OH-terminated amorphous SiO2 (4.1 OH nm⁻²), reaction O-H* + Ru(EtCp)2 → O-Ru(EtCp)* + EtCpH (Ru(EtCp)2 = bis(ethylcyclopentadienyl)ruthenium) at a full inhibitor layer of butanoic acid (bound by nPrCOOH + OH* → C4H7O2* + H2O; 3.4 per nm²), less one molecule per cell,, A = 1.45 nm² per cell / rev-vdW-DF2//r2SCAN+rVV10 (remark: not checked against measurements; an unconfirmed saddle; one patch of a glass that a learned potential made; the slab has a lower form) / transition-state energy (relative to the separated reactants): 1.21 eV / activation barrier (from the adsorbed state): 1.92 eV